First-principles data

- TiPdNi4 in F-43m: PET-OMat-S (machine-learned potential) polycrystalline longitudinal sound velocity 5.949 km/s, speed of sound (shear waves, polycrystal) 3.229 km/s, Θ_D (elastic) 464.8 K
- ordered Mg0.25Zn0.75Po in No. 215: PET-MAD-S 1.6+D3(BJ) (machine-learned potential) polycrystalline longitudinal sound velocity 2.941 km/s, speed of sound (shear waves, polycrystal) 1.451 km/s, Θ_D (elastic) 152.3 K
- HfPt7 in Fm-3m: GFN1-xTB (tight binding) polycrystalline longitudinal sound velocity 3.101 km/s, speed of sound (shear waves, polycrystal) 0.911 km/s, Θ_D (elastic) 117.3 K
- CoCuO4 in Cmmm, on the lattice of IrCuO4: r²SCAN polycrystalline longitudinal sound velocity 6.143 km/s, speed of sound (shear waves, polycrystal) 3.448 km/s, Θ_D (elastic) 526.2 K